{"formula": "α-quartz SiO2", "sg": "P3221", "case": "C on Si's site next to interstitial H, net spin 0 μB at charge +1 and 1 μB at charge 0, in a metastable form at charge 0", "xc": "r²SCAN", "remark": "one charge is never the lowest (negative U); one vibration describes it poorly; such barriers missed their lab check, and real ones can be far lower", "electron capture barrier from Marcus theory (initial charge state +1) [eV]": 0.00, "ΔE_b for hole capture, q = 0 (classical, from potential energy curves along the configuration coordinate) [eV]": 0.54, "Marcus barrier for valence-band hole capture by the 0 charge state [eV]": 0.40}
{"formula": "monoclinic HfO2", "sg": "P21/c", "case": "interstitial Ag (Ag_{i}), charge 0, spin 1/2, about C1 symmetry, nucleus: Hf with 7 O at 2.06 to 2.27 Å and 1 Ag at 2.75 Å, 2.75 Å from the atom with the most spin", "xc": "DD-PBE0 on HSE06 geometries", "remark": "this charge is never the stable one", "∫(ρ↑ − ρ↓) dV over the atom's Voronoi cell [electrons]": 0.128}